Calculated properties

At the r²SCAN+rVV10 level, a top Zn atom (originally bonded to 4 Cl) carrying 2 HCOO (the surface has 2 Cl fewer) on (100) surface of δ-ZnCl₂ (A = 1.82 nm² per surface cell) shows an atoms-in-molecules (AIM) Bader charge of Zn of 1.29 e, a Σq_Bader over the ligands of -1.37 e, an outward movement of the Zn atom of 0.15 Å, a shortest Zn-surface bond distance, d_min of 2.25 Å and a remaining surface coordination of the Zn atom, ligands excluded of 2. According to r2SCAN, B_i at the CoSi₂(111)/Ru(0001) CSL interface (Si-terminated CoSi₂) (solute coverage 1 atom per 0.86 nm², 7:13 coincidence cell, 5.2° rotation, Ru strained 2% and 2%) (remark: this method missed its lab check; an idealized interface, with no sites tried inside the Ru; the conductor would break within itself first) has a Rice-Wang ΔW_sep per solute, solute retained on the cleaved Ru surface (< 0 embrittling) of -0.11 eV and a segregation-induced change in ideal work of fracture per unit area, solute ending up on the Ru fracture surface of -0.02 J/m². At the HSE06 level, near-interfacial oxygen vacancy in the Si₄O₅N₂/Si(001) system (distance to interface 2 = 3.4 Å, in a-Si₄O₅N₂, Si coordination number 2) (remark: one site in one model) shows a net spin polarization N↑ − N↓ in charge state +1 of 1 μ_B, a shortest Si-Si distance across the vacancy in charge state +1 of 4.43 Å and a Hirshfeld spin on the main spin-bearing atom, Si, q = +1 of 0.64 μ_B. According to rev-vdW-DF2//r²SCAN+rVV10, the etch step (*O)3Si(CH3) + HF(g) + HF(g) → (*O)3SiF + CH4(g) + HF(g) (HF replacing CH3, with a second HF as the proton's relay) on amorphous SiO2 with 4.1 Si-CH3 per nm² (at the Si that starts bonded to O at 1.62, O at 1.64, O at 1.67 and C at 1.85 Å, whose 1.85 Å bond breaks, 1.45 nm² cell) (remark: not checked against measurements; may include the release of crowding strain; one patch of a glass that a learned potential made; one site of one small amorphous model) has a reaction energy ΔEr (free reactants → free products) of -1.55 eV, a final-state energy relative to the separated reactants (products still adsorbed) of -1.94 eV and an E_des (both gaseous products together) of 0.39 eV. At the HISS level, near-interfacial V_O defect containing 2 added H atoms, a-Al₂O₃ on a-In₃GaZn₂O₈ (2.6 Å into the a-In₃GaZn₂O₈ from interface 1) (remark: one site in one model; the defect moves or rebonds away from this site; a lower structure may be missing; the passivant doesn't stay bonded at the defect; includes a wider rearrangement of the stack; not checked against measurements) shows an energy required to remove 2 H as free atoms, with the charge staying at +2 of 5.73 eV. According to PBEsol, Nb/N co-doped ZrO₂ (antipolar o-phase, Pbca, 12.5% Nb on cation sites, 6.25% N on anion sites) (cell and ions relaxed to zero stress, single Zr₂₈Nb₄O₆₀N₄ SQS cell) (remark: not checked against measurements) has a shortest axis of the pseudocubic unit cell of 5.000 Å, an intermediate pseudocubic lattice parameter of 5.062 Å and a longest pseudocubic lattice constant of 5.232 Å. At the LAK on r²SCAN geometries level, an H atom (neighbours Zn at 1.74 Å (which has 3 O), Ga at 1.76 Å (4 O); nearest O at 2.54 and 2.63 Å) at an O vacancy holding one H (charge 0; as H on metal; the missing O was bonded to 1 In, 1 Ga and 1 Zn; nearest metals Ga at 1.9 Å, In at 2.0 Å, Zn at 2.3 Å, In at 2.8 Å and Ga at 3.0 Å) in amorphous phase of In-Ga-Zn-O with 3:2:1 cation stoichiometry (remark: not checked against measurements; a learned potential made the glass; it may ionize in a larger cell; this form is never the stable one in HSE06) shows a ¹H isotropic hyperfine coupling constant of 43.8 MHz, a smallest-magnitude principal value of the ¹H hyperfine tensor of 38.3 MHz, an A_mid(¹H) (hyperfine principal value of intermediate magnitude) of 39.5 MHz and a ¹H hyperfine coupling tensor principal component (largest in magnitude) of 53.6 MHz. At the B2GP-PLYP-D3(BJ)//ωB97X-D3(BJ) level, electron-attachment-induced dissociation of gaseous GaH into Ga⁻ and a neutral hydrogen atom (remark: not checked against measurements; an atom's spin-orbit lowering may be too small) shows a thermodynamic energy threshold E_thr at 0 K of 2.54 eV.